Calculated properties

Holes in the valence band of defect chalcopyrite mercury selenogallate was studied in r2SCAN + SOC, where its 600 K Seebeck coefficient when doped to 1e+18 carriers per cubic centimeter equals 618 μV K⁻¹, its 600 K Seebeck coefficient when doped to 1e+19 carriers per cubic centimeter equals 424 μV K⁻¹, its 600 K Seebeck coefficient when doped to 1e+20 carriers per cubic centimeter equals 252 μV K⁻¹ and its 600 K Seebeck coefficient when doped to 1e+21 carriers per cubic centimeter equals 120 μV K⁻¹.

Within r2SCAN + SOC, holes in the valence band of clinobarylite (BaBe₂Si₂O₇) (remark: The holes are so heavy that they may hop rather than move in bands, which the calculation assumes) is found to have a 300 K Seebeck coefficient when doped to 1e+18 carriers per cubic centimeter of 758 μV K⁻¹, a 300 K Seebeck coefficient when doped to 1e+19 carriers per cubic centimeter of 560 μV K⁻¹, a 300 K Seebeck coefficient when doped to 1e+20 carriers per cubic centimeter of 362 μV K⁻¹ and a 300 K Seebeck coefficient when doped to 1e+21 carriers per cubic centimeter of 169 μV K⁻¹.

Within r2SCAN+rVV10, CdInSbS (R3m) (at 300 K) is found to have a κL of 6.9 W/m·K, a lattice thermal conductivity without isotope scattering of 7.0 W/m·K, a lattice thermal conductivity of a polycrystal with 100 nm grains of 3.2 W/m·K, a phonon thermal diffusivity of 5.2 mm²/s, an isochoric heat capacity Cv of 1.32 MJ/(m³ K) and a heat-capacity-weighted anharmonic linewidth-to-frequency ratio in percent of 1.7.

Holes in the valence band of barium strontium magnesium antimonide BaSrMgSb₂ (Cmc2₁, #36) was studied in HSE06 + SOC, where its 600 K Seebeck coefficient when doped to 1e+18 carriers per cubic centimeter equals 497 μV K⁻¹, its 600 K Seebeck coefficient when doped to 1e+19 carriers per cubic centimeter equals 305 μV K⁻¹, its 600 K Seebeck coefficient when doped to 1e+20 carriers per cubic centimeter equals 150 μV K⁻¹ and its 600 K Seebeck coefficient when doped to 1e+21 carriers per cubic centimeter equals 46 μV K⁻¹.

Holes in the valence band of terbium oxide chloride (TbOCl) (P4/nmm, #129) was studied in r2SCAN + SOC, where its 900 K Seebeck coefficient when doped to 1e+18 carriers per cubic centimeter equals 855 μV K⁻¹, its 900 K Seebeck coefficient when doped to 1e+19 carriers per cubic centimeter equals 657 μV K⁻¹, its 900 K Seebeck coefficient when doped to 1e+20 carriers per cubic centimeter equals 460 μV K⁻¹ and its 900 K Seebeck coefficient when doped to 1e+21 carriers per cubic centimeter equals 268 μV K⁻¹.

Within r2SCAN meta-GGA, Pd₇Cu intermetallic (Fm3̄m, #225) is found to have a net magnetic moment μ of 0.22 μB/atom.

Holes in monticellite (CaMgSiO4) (Pnma) was studied in r2SCAN + SOC, where its 900 K Seebeck coefficient when doped to 1e+18 carriers per cubic centimeter equals 876 μV K⁻¹, its 900 K Seebeck coefficient when doped to 1e+19 carriers per cubic centimeter equals 678 μV K⁻¹, its 900 K Seebeck coefficient when doped to 1e+20 carriers per cubic centimeter equals 480 μV K⁻¹ and its 900 K Seebeck coefficient when doped to 1e+21 carriers per cubic centimeter equals 283 μV K⁻¹.

Within r2SCAN+U and HSE06, the yttrium iron oxide Y₃FeO₆ (Cmc2₁, #36) is found to have a C44 of 55.5 GPa, a C55 of 51.4 GPa and a C66 of 49.4 GPa.

Cs2SrPuO6 (Fm-3m) was studied in r2SCAN meta-GGA, where its average phonon frequency of the Cs atoms equals 78 cm-1, its average phonon frequency of the Sr atoms equals 127 cm-1, its average phonon frequency of the Pu atoms equals 180 cm-1 and its average phonon frequency of the O atoms equals 329 cm-1.

Within HSE06 + SOC, conduction electrons in Li₁₀B₁₄O₂₅Cl₂ (F23, #196) is found to have a 900 K Seebeck coefficient when doped to 1e+18 carriers per cubic centimeter of -656 μV K⁻¹, a 900 K Seebeck coefficient when doped to 1e+19 carriers per cubic centimeter of -457 μV K⁻¹, a 900 K Seebeck coefficient when doped to 1e+20 carriers per cubic centimeter of -259 μV K⁻¹ and a 900 K Seebeck coefficient when doped to 1e+21 carriers per cubic centimeter of -56 μV K⁻¹.

erbium(III) hydride (ErH₃) (P3̄c1, #165) was studied in HSE06 hybrid DFT, where its undoped Seebeck coefficient α at 300 K (scattering rate ∝ DOS) equals 86 μV K⁻¹, its undoped Seebeck coefficient α at 600 K (scattering rate ∝ DOS) equals 59 μV K⁻¹ and its undoped Seebeck coefficient α at 900 K (scattering rate ∝ DOS) equals 50 μV K⁻¹.

Within r2SCAN meta-GGA, ordered Ga₀.₅Al₁.₅O₃ (R3̄, #148) is found to have a specific heat at constant volume at 298 K of 0.665 J g⁻¹ K⁻¹.

Lu(SeO₃)Cl (Pnma, #62) was studied in r2SCAN meta-GGA, where its specific heat at constant volume at 298 K equals 0.356 J g⁻¹ K⁻¹.

the barium strontium oxide Ba₂SrO₃ (P3̄m1, #164) (300 K) was studied in r2SCAN meta-GGA, where its percentage ratio of third-order to harmonic forces under classical thermal sampling equals 17, its 100 × τ_4ph⁻¹/τ_total⁻¹ for heat-carrying modes equals 12 and its coherence contribution to lattice thermal conductivity in percent equals 10.

spinel CdRh₂O₄ was studied in r2SCAN meta-GGA, where its average volume per atom equals 12.2 Å³ per atom.

Cs2V4O9 (P42/m) (at 300 K) was studied in r2SCAN+U, where its 50% thermal conductivity accumulation frequency at 100 nm grain size equals 135 cm-1 and its 90% thermal conductivity accumulation frequency at 100 nm grain size equals 512 cm-1.